the formation of the NH3⁺/GaH⁻ ion pair in electron collisions with free GaH(NH3) molecules was studied in B2GP-PLYP-D3(BJ)//ωB97X-D3(BJ) (remark: not checked against measurements), where its thermochemical threshold at 0 K equals 10.38 eV. Within ωB97M-V//ωB97X-D3(BJ), the gas-phase dissociative electron attachment e⁻ + ZnEt2(SMe2) → ZnEt(SMe2)⁻ (as loosely held pieces) + C2H5 (remark: not checked against measurements) is found to have a thermochemical threshold at 0 K of 2.08 eV. the gas-phase dissociative ionization e⁻ + LaMe2 → LaMe⁺ + CH3 + 2 e⁻ was studied in r2SCAN-D4//ωB97X-D3(BJ) (remark: not checked against measurements), where its thermochemical threshold at 0 K equals 7.81 eV. the gas-phase dissociative ionization e⁻ + C2F3Cl → CFClCF + F⁺ + 2 e⁻ (parent molecule: chlorotrifluoroethylene) was studied in B2GP-PLYP-D3(BJ)//ωB97X-D3(BJ) (remark: this method's mean absolute error is over its lab check's limit), where its thermochemical threshold at 0 K equals 22.74 eV.